Simulation summary

## Tc2Pd4N (P3m1)
DFT-r2SCAN results
formation energy from the elements: 0.0 eV atom⁻¹

## Li4Cd5As5 (R3m)
DFT-r2SCAN results
formation energy from the elements: -0.5 eV atom⁻¹

## Sr2NF (strontium nitride fluoride) (R-3m)
r2SCAN+rVV10 results
formation energy from the elements: -2.1 eV atom⁻¹

## PbCdF6 (R-3)
DFT-r2SCAN results
formation energy from the elements: -2.2 eV atom⁻¹

## LiSr2PdH6 (P4/mmm)
DFT-r2SCAN results
formation energy from the elements: -0.6 eV atom⁻¹

## Nb2SeSCl2 (P3m1)
r2SCAN+D4 results
formation energy from the elements: -1.4 eV atom⁻¹

## Li2AgB (P3m1)
DFT-r2SCAN results
formation energy from the elements: -0.1 eV atom⁻¹

## ZrPtSn (Pnma)
DFT-r2SCAN results
formation energy from the elements: -0.8 eV atom⁻¹

## Au2BiP2 (Cmcm)
DFT-r2SCAN results
formation energy from the elements: -0.1 eV atom⁻¹

## NaLiBi2Te4 (R-3m)
DFT-r2SCAN results
formation energy from the elements: -0.6 eV atom⁻¹

## MgZnGeTe3 (R3m)
r2SCAN+rVV10 results
formation energy from the elements: -0.5 eV atom⁻¹

## CsPO2S (P21/c)
r2SCAN+rVV10 results
formation energy from the elements: -1.9 eV atom⁻¹